With PBEsol, we obtain for BaSWO6 in #143 a lowest optical phonon at the zone centre (negative if imaginary) of 62.37 cm⁻¹.

Calculations on hafnium monosulfide in #194 (on the lattice of TiS) with PBEsol yield a lowest optical phonon at the zone centre (negative if imaginary) of 168.5 cm⁻¹.

With r2SCAN+D3(BJ), we obtain for ZrTiTe4 in C2/m (+2.4% uniaxial strain along [100], other dimensions held) a lowest optical phonon at the zone centre (negative if imaginary) of 50.93 cm⁻¹.

Calculations on alpha-GeSe in Pnma (-1.5% biaxial strain in the (001) plane) with BEEF-vdW yield a lowest optical phonon at the zone centre (negative if imaginary) of 38.15 cm⁻¹.

Calculations on ScYSe3 in #11 with HSE06 yield a lowest optical phonon at the zone centre (negative if imaginary) of 44.55 cm⁻¹.

Calculations on KAg2YCl6 in #148 (on the lattice of KAg2BiCl6) with r2SCAN yield a lowest optical phonon at the zone centre (negative if imaginary) of 33.67 cm⁻¹, a mean electronic relative permittivity of 2.703, a long-wavelength refractive index (mean over directions) of 1.644 and a birefringence (extraordinary less ordinary index) of -0.174.

With PET-OMat-S (machine-learned potential), we obtain for PdRuGe in #194 a lowest optical phonon at the zone centre (negative if imaginary) of 22.39 cm⁻¹.

Calculations on Be2ScWS3O3 in #1 with PET-OMAD-S (machine-learned potential) yield a lowest optical phonon at the zone centre (negative if imaginary) of 98.18 cm⁻¹.

With r2SCAN, we obtain for MgCdPt2In2 in #115 a lowest optical phonon at the zone centre (negative if imaginary) of 74.51 cm⁻¹.

Calculations on KRbMg3GeP4 in P2 (+2.4% uniaxial strain along [001], other dimensions held) with PET-MAD-S 1.6+D3(BJ) (machine-learned potential) yield a lowest optical phonon at the zone centre (negative if imaginary) of 57.15 cm⁻¹.

Calculations on MnAu4 in #87 with r2SCAN yield a lowest optical phonon at the zone centre (negative if imaginary) of 58.36 cm⁻¹.

Calculations on Ba2IrCu in #160 (at 2 GPa) with optB88-vdW yield a lowest optical phonon at the zone centre (negative if imaginary) of 64.42 cm⁻¹.

With MACE-MPA-0 (machine-learned potential), we obtain for CuAu2AsS4 in #121 (on the lattice of CuAu2AsSe4) a lowest optical phonon at the zone centre (negative if imaginary) of -69.63 cm⁻¹.

With PBEsol, we obtain for CaCo2SiSb in I4mm a lowest optical phonon at the zone centre (negative if imaginary) of 147.4 cm⁻¹.

Calculations on Al2Se5 in #87 (-1% biaxial strain in the (001) plane) with PBEsol yield a lowest optical phonon at the zone centre (negative if imaginary) of 99.01 cm⁻¹, a mean electronic relative permittivity of 10.60, a long-wavelength refractive index (mean over directions) of 3.255 and a birefringence (extraordinary less ordinary index) of -0.846.

Calculations on CaPtPb2O6 in #65 (+1.5% uniaxial strain along [100]) with HSE06 yield a lowest optical phonon at the zone centre (negative if imaginary) of 71.12 cm⁻¹.

Calculations on Cd5S2SeTe2 in I-4m2 with PBEsol yield a lowest optical phonon at the zone centre (negative if imaginary) of 27.65 cm⁻¹, a mean lattice thermal conductivity at 300 K of 3.717 W/(m K), a lattice thermal conductivity across the c axis at 300 K of 4.269 W/(m K) and a mean lattice thermal conductivity at 300 K with a single isotope of each element of 3.776 W/(m K).

Calculations on cupric oxide in #131 (+4.5% biaxial strain in the (100) plane) with PBEsol yield a lowest optical phonon at the zone centre (negative if imaginary) of 167.6 cm⁻¹.

Calculations on Nb3Ru in #225 (at 5 GPa) with AM05 yield a lowest optical phonon at the zone centre (negative if imaginary) of 205.2 cm⁻¹.

With PBEsol+U, we obtain for YCuSe2 in #166 a lowest optical phonon at the zone centre (negative if imaginary) of 53.83 cm⁻¹, a mean electronic relative permittivity of 6.063, a long-wavelength refractive index (mean over directions) of 2.462 and a birefringence (extraordinary less ordinary index) of 0.100.

Calculations on antiperovskite tetracobalt nitride with vdW-DF-cx yield a lowest optical phonon at the zone centre (negative if imaginary) of 130.7 cm⁻¹.

With r2SCAN, we obtain for Si3GeSn2 in P3m1 a lowest optical phonon at the zone centre (negative if imaginary) of 54.13 cm⁻¹.

Calculations on AgPbSeF in #129 (-0.5% biaxial strain in the (001) plane) with N12 yield a lowest optical phonon at the zone centre (negative if imaginary) of 39.44 cm⁻¹, a mean electronic relative permittivity of 9.975 and a long-wavelength refractive index (mean over directions) of 3.158.

Calculations on Cu2InGaSe2S2 in #42 (-2.25% uniaxial strain along [010], other dimensions held) with SevenNet-0 (machine-learned potential) yield a lowest optical phonon at the zone centre (negative if imaginary) of 54.18 cm⁻¹.